First-principles data

compound & space group & system & theory & remark & result \\
\hline
cubic Ga₈As₇P & F4̄3m, #216 & As antisite on the Ga site, atomic position 16e: 0.13, 0.13, 0.13 & r²SCAN with HSE06 band edges & further charges may be stable & number of singly occupied orbitals in the +2 charge state 0.00; number of singly occupied orbitals in the +1 charge state 1; number of singly occupied orbitals in the 0 charge state 0.00 \\
tetragonal Be₂SnGeP₄ & I4̄, #82 & Be vacancy defect, Wyckoff site 2c, atomic coordinates 0, 0.5, 0.25 & r²SCAN with HSE06 band edges & further charges may be stable & number of singly occupied orbitals in the +2 charge state 0.00; number of singly occupied orbitals in the +1 charge state 1; number of singly occupied orbitals in the -1 charge state 1; number of singly occupied orbitals in the -2 charge state 0.00 \\
orthorhombic Rb₂Mg₅As₄ & Cmcm, #63 & vanadium substitutional on Mg, Wyckoff site 8f, x = 0, y = 0.36, z = 0.61 & r²SCAN+rVV10 with HSE06 band edges & - & number of singly occupied orbitals in the +2 charge state 1; number of singly occupied orbitals in the +1 charge state 2; number of singly occupied orbitals in the 0 charge state 3; number of singly occupied orbitals in the -1 charge state 4 \\
cubic Ba₄Sb₆O₁₉ & I23, #197 & Si substitutional on Sb & r²SCAN with HSE06 band edges & further charges may be stable & number of singly occupied orbitals in the 0 charge state 1; number of singly occupied orbitals in the -1 charge state 0.00 \\